A freestanding 1.13 nm thick membrane with (111) surface orientation, made of platinum (Pt) [Fm$\bar{3}$m, no. 225] (slab of 5 atomic layers, ordered F adlayer (7.5 atoms/nm²) on the top surface, 300 K, transport along [1$\bar{2}$1]) was studied in PBEsol + non-self-consistent spin-orbit coupling (remark: not checked against measurements), where its ballistic conductance per width (Fermi level shifted by -0.2 eV) equals 19.5 G₀/nm, its ballistic conductance per width (Fermi level shifted by -0.1 eV) equals 20.7 G₀/nm, its ballistic conductance per width (Fermi level shifted by +0.1 eV) equals 16.9 G₀/nm and its ballistic conductance per width (Fermi level shifted by +0.2 eV) equals 15.3 G₀/nm. Within HSE06, substitutional Zn on the La site in A-type lanthana (charge +2, spin 3/2, about C3v symmetry, nucleus: La with 7 O at 2.30 to 2.70 Å, 2.7 Å from the atom with the most spin, mean of 3 alike) (remark: a lower, rearranged state exists; the ground state is unsure; the isotropic part lacks core polarization) is found to have a principal ¹³⁹La hyperfine value (smallest in size) of -12.8 MHz, a principal ¹³⁹La hyperfine value (middle in size) of -12.8 MHz and a principal ¹³⁹La hyperfine value (largest in size) of 15.5 MHz. The band of the Si-H stretch of SiH bonded to Ge and two Si (one mode per cell) at the reacting site after the step SiHCl3(g) → SiHCl2* + Cl* (at two bonded surface atoms (bare Ge and bare Ge)) on otherwise H-passivated (110) surface of Si (1.3 nm² per periodic cell) was studied in PBEsol (remark: the product may have lower forms), where its harmonic wavenumber equals 2110 cm-1. The etch step (*O)2SiF2 + HF(g) + NH3(g) → (*O)SiF3 + *OH + NH3(g) (HF breaking the Si-O back bond, with NH3 as the proton's relay; once the site has reacted with 1 HF) on low-cristobalite SiO$_{2}$(101) surface with 4.9 F per 100 Å² (A$_{cell}$ = 1.63 nm²) was studied in rev-vdW-DF2//r²SCAN+rVV10 (remark: r2SCAN+rVV10 missed its lab check on barriers; a barrierless path may exist; a higher saddle may lie on the way; the saddle covers only a later part of the step; the saddle covers only part of the step), where its reverse barrier (from the adsorbed products) equals 0.11 eV. Within PBEsol, the band of the symmetric Ru-C stretch of C bonded to two C and three Ru (mixed with the Ru-C stretch of CH bonded to two C and Ru; one mode per cell) at the reacting site after the step C5H5* → C5H4* + H* (earlier: Cp is adsorbed alone) on bare Ru(0001) surface (1.0 nm² per periodic cell) (remark: the product may have lower forms) is found to have a mean length of the stretching bonds of 2.230 Å. Within harmonic transition-state theory on rev-vdW-DF2, the reaction SiH4* → SiH3* + H* on Co/Si-terminated CoSi(100) precovered with 1.9 (EtCp) per nm² (1.56 nm² cell) (remark: this method missed its lab check on clean surfaces' barriers; the saddle has no imaginary mode on a rigid slab; the saddle is mainly another motion than the bond's breaking) is found to have a log10 of the backward rate constant in s⁻¹ (300 °C, per site at unit coverages) of 9.0 and a log10 of the reaction probability per collision from the gas (300 °C, if the layer doesn't block it) of 0.0. Within HSE06, oxygen vacancy with incorporated sulfur near the interface between amorphous HfO$_{2}$ and the amorphous In$_{2}$O$_{3}$ beneath it (5.4 Å into the a-HfO$_{2}$ from interface 1) (remark: one site in one model; a nearby site is lower; a lower state of another sort isn't counted; a lower structure may be missing; the defect moves or rebonds away from this site; includes a wider rearrangement of the stack; an unsure charge correction; its depth differs with its charge; not checked against measurements) is found to have a passivation reaction energy (negative if exothermic) exchanging atoms with orthorhombic S8 (Fermi level at mid-gap of amorphous In2O3) of -4.97 eV and a passivation reaction energy (negative if exothermic) from H2S, releasing H2 (Fermi level at mid-gap of amorphous In2O3) of -4.54 eV. A Ga atom (bonded to 5 O; 3.68 Å from the defect) at an O vacancy holding two H (charge 0; as two H on metals; the missing O was bonded to 3 Ga; nearest metals Ga at 1.8 Å, Ga at 1.9 Å, Ga at 2.0 Å, Ga at 2.8 Å and Ga at 3.2 Å) in Ga$_{2}$O$_{3}$ in the amorphous state was studied in HSE06 on r²SCAN geometries (remark: such values missed their lab check; a learned potential made the glass), where its quadrupole coupling C_Q of ⁷¹Ga equals 21.0 MHz. Within r2SCAN, an O atom (bonded to 2 In and 1 Ga; 3.55 Å from the defect) at an O vacancy holding one H (charge +1; as H on metal; the missing O was bonded to 2 In and 2 Ga; nearest metals Ga at 1.9 Å, Ga at 2.2 Å, In at 2.4 Å, In at 2.4 Å and Zn at 3.5 Å) in amorphous mixed oxide of indium, gallium and zinc in the atomic proportions 2:3:1 (remark: not checked against measurements; a learned potential made the glass; without the cell's charged background, about 0.2 eV higher per unit of positive charge; with the core hole its sign may differ) is found to have an initial-state O 1s binding-energy shift (relative to its element's mean in the defect-free film) of 0.23 eV and an initial-state O 1s binding-energy shift (relative to the same atom without the defect) of 0.23 eV. Substitutional Os on the Hf site in monoclinic hafnia [P2$_{1}$/c, no. 14] (charge +1, spin 3/2, about C1 symmetry, nucleus: O with 1 Os at 1.95 Å and 2 Hf at 2.19 to 2.22 Å, 1.95 Å from the atom with the most spin) was studied in PBEsol on HSE06 geometries, where its isotropic ¹⁷O hyperfine coupling a equals -1.29 MHz, its axial ¹⁷O hyperfine coupling b (A∥ = a + 2b) equals -5.00 MHz, its quadrupole coupling eQVzz/h of ¹⁷O equals -4.36 MHz and its net spin on the atom (in its Voronoi cell) equals 0.198 electrons. Within r2SCAN, W substituting for Al at the Σ5 (210)[001] symmetric tilt grain boundary in CsCl-type NiAl (substituting on the most open Al site, one solute atom per 0.73 nm²) (remark: not checked against measurements) is found to have a segregation energy from a substitutional site in bulk NiAl (negative if bound) of -0.47 eV. An O atom (in CH2O; bonded to C, and to 2 Ir of the surface) of the adsorbed product of the step OMe* → H2C=O* + H* (earlier: OMe is adsorbed alone) on pristine Ir(111) (θ = 0.98 nm⁻²) was studied in RPBE ΔSCF on r²SCAN+rVV10 geometries (remark: not checked against measurements; the product may have lower forms), where its core-level O 1s binding-energy shift (relative to O bonded to H and C in gaseous MeOH, after adding the adsorbate-free surface's work function) equals -3.14 eV.